Calculated properties

At the rev-vdW-DF2 level, hexagonal MoSe₂ (molybdenum(IV) selenide) (space group P6̄m2) (at 4 gigapascals) shows an atomic volume of 19.6 A^3/atom.

According to PET-MAD-S 1.6 (machine-learned potential), orthorhombic Cs₄Ca₂Cl₄IBr₃ (space group Amm2) has an atomic volume of 38.7 A^3/atom.

According to PET-MAD-S 1.6 (machine-learned potential), Ta3VC2P2 (space group P-3m1) has an atomic volume of 12.9 A^3/atom.

At the EAM (force field) level, Fe6Co2PtNi (space group P4mm) (remark: doubtful: it relaxed to a cell whose proportions differ from the given one's by over 8%) shows an atomic volume of 11.6 A^3/atom.